We ran PET-OMat-S (machine-learned potential) on the (10-11) Y3Se2 surface (space group R-3c, no. 167) (8.5 Å thick) and found that its surface energy is 0.71 J/m².
We ran r2SCAN on the (010) ScTi2Sb surface (space group Cmcm, no. 63) (9.8 Å thick) and found that its surface energy is 1.04 J/m².
We ran MACE-MPA-0 (machine-learned potential) on the (110) AgAlO2 surface (space group I-42d, no. 122) (8.7 Å thick) and found that its surface energy is 1.19 J/m².
We ran HISS on the (11-20) surface of PdNi5 (space group P-6m2) (6.3 Å film) (remark: doubtful: it includes the strain energy of another functional's geometry) and found that its surface energy is 0.87 J/m².
When the (110) HfNbIn surface (space group I4mm, no. 107) (7.5 Å thick) is calculated with r2SCAN, the surface energy is 1.78 J/m².
We ran vdW-DF on the (101) Ca5Zn4Ga surface (space group P4/mmm, no. 123) (3.5 Å thick) (remark: doubtful: it includes the strain energy of another functional's geometry) and found that its surface energy is 1.04 J/m².
We ran HSE12s on the (11-20) ZrNbCAs surface (space group P-3m1, no. 164) (6.7 Å thick) (remark: doubtful: it includes the strain energy of another functional's geometry) and found that its surface energy is 2.40 J/m².
When the (100) UWC2 surface (space group Pnma, no. 62) (11.2 Å thick) is calculated with PBEsol, the surface energy is 3.76 J/m².
We ran r2SCAN on the (110) surface of Sr3CaZn2 (space group P4/mmm) (10.9 Å film) and found that its surface energy is 0.52 J/m².
When the (001) surface of Ni6AuZn5 (space group P2/m) (18.7 Å film) is calculated with r2SCAN (remark: doubtful: the cell's symmetry or starting geometry may have kept it from a lower structure), the surface energy is 1.75 J/m².
When the (0001) Mg4Cu2Zn surface (space group R-3m, no. 166) (21.1 Å thick) is calculated with PET-OMAD-S (machine-learned potential), the surface energy is 0.82 J/m².
When the (100) surface of Ta7Nb (space group I4/mmm) (4.6 Å film) is calculated with MACE-MPA-0 (machine-learned potential), the surface energy is 2.20 J/m².
When the (100) Ti3In surface (space group I4/mmm, no. 139) (6.0 Å thick) is calculated with LDA (remark: doubtful: it includes the strain energy of another functional's geometry), the surface energy is 2.04 J/m².
When the (110) NbWMo2 surface (space group F-43m, no. 216) (6.7 Å thick) is calculated with MS-PBEl (remark: doubtful: it includes the strain energy of another functional's geometry), the surface energy is 3.14 J/m².
We ran PBEsol on the (010) Cu2HgGeS3Se surface (space group Cm, no. 8) (3.9 Å thick) and found that its surface energy is 0.47 J/m².
We ran MACE-MPA-0 (machine-learned potential) on the (001) surface of Ca3VN3 (space group Cmcm) (5.0 Å film) and found that its surface energy is 0.68 J/m².